Computed values

Within r2SCAN+rVV10//rev-vdW-DF2, the bond-breaking step MoOCl3* → MoCl3* + O* on hydrogen-precovered molybdenum (110), 10.7 H nm⁻² (1.12 nm² cell) (remark: the same calculation in rev-vdW-DF2 missed its lab check on clean surfaces' barriers) is found to have an energy of the transition state relative to the gas-phase reactant of -4.28 eV and an energy of the transition state less that on the clean surface, both relative to the gas of 0.92 eV.
Within optB88-vdW//rev-vdW-DF2, the reaction Ru(PhEt)(chd)* → Ru(cyclo[C(CH2CH2)CHCHCHCHCH])(chd)* + H* on Ru(10-15) precovered with 5.9 O per nm² (1.69 nm² cell, PhEt: ethylbenzene, chd: 1,3-cyclohexadiene) (remark: the same calculation in rev-vdW-DF2 missed its lab check on clean surfaces' barriers; the layer rearranges into a higher form than its reference, and a lower one may exist; the search may have missed a lower arrangement of the layer) is found to have an energy of the transition state relative to the gas-phase reactant of -2.59 eV.
Within RPBE//rev-vdW-DF2, Ni(N,N'-diisopropylacetamidinate)2* → Ni(CH3CH(CH2)NC(CH3)NCH(CH3)CH3)(N,N'-diisopropylacetamidinate)* + H* on Al/Ni-terminated NiAl(110) precovered with 1.8 CH3CH(CH2)CH3 per nm² (1.64 nm² cell, iPr-amd: N,N'-diisopropylacetamidinate) (remark: any barrier to entering the layer is left out) is found to have an energy of the transition state relative to the gas-phase reactant of 3.64 eV.
Within rev-vdW-DF2, SiH2I2* scission to SiHI2* + H* on Si-terminated RhSi (011) (MnP structure type, axis convention b < a < c) precovered by 10.1 F nm⁻² (1.58 nm² cell) (remark: this method missed its lab check on clean surfaces' barriers; the layer has a lower arrangement that the search missed; the barrier may be too high, as the path starts above the reactants' lowest state; the surface itself rearranges; counts from the reactant's rearranged layer; the top may be too high, as its layer is in a higher form than the reactant's; may include a further rebuilding of the surface) is found to have an energy of the transition state relative to the gas-phase reactant of 0.87 eV.
Within optB88-vdW//rev-vdW-DF2, the reaction WF6* → WF5* + F* on Si-terminated tetragonal WSi2(112) precovered with 14.5 Si per nm² (1.24 nm² cell) (remark: the same calculation in rev-vdW-DF2 missed its lab check on clean surfaces' barriers; the search may have missed a lower arrangement of the layer; the saddle is mainly another motion than the bond's breaking) is found to have an energy of the transition state relative to the gas-phase reactant of -0.49 eV.
Within RPBE//rev-vdW-DF2, the reaction Co(acac)3* → Co(CH3C(O)CC(CH3)O)(acac)2* + H* on Co/Si-terminated CoSi2(110) (acac: acetylacetonate) is found to have an energy of the transition state relative to the gas-phase reactant of 2.51 eV.
the reaction TiCpCl3* → TiCpCl2* + Cl* on Si-terminated C54-TiSi2(111) precovered with 17.6 Ti per nm² (1.36 nm² cell) was studied in r2SCAN+rVV10//rev-vdW-DF2 (remark: the same calculation in rev-vdW-DF2 missed its lab check on clean surfaces' barriers), where its energy of the transition state relative to the gas-phase reactant equals -4.57 eV.
the reaction Zr(CH3O)(MeCp)2(CH3)* → Zr(CH3O)(MeCp)2* + CH3* on Al-terminated D023-ZrAl3(110) was studied in RPBE//rev-vdW-DF2, where its energy of the transition state relative to the gas-phase reactant equals 0.80 eV.